Simulation summary

## (110) zinc-blende cuprous bromide surface
DD-RSH-CAM, as a correction to r2SCAN+rVV10 results
ionisation energy (DD-RSH-CAM): 7.39 eV
EA (DD-RSH-CAM): 3.60 eV

## W3Re (space group Pm-3n), (310) surface
r²SCAN results
vacuum work function: 4.61 eV

## (10-1) SnTiZr₂O₈ surface (space group P2)
r²SCAN results
surface formation energy: 1.85 J m-2

## Ir₂Zr₇Te₂ (space group Imm2), no spin
r²SCAN results
atomic volume: 22.2 A^3/atom